NaAgF6 (R-3) was studied in rev-vdW-DF2 (remark: doubtful: it includes the strain energy of another functional's geometry), where its formation energy equals -1.37 eV per atom. V3Ni2 (I4/mmm) was studied in PBEsol, where its formation energy equals -0.17 eV per atom.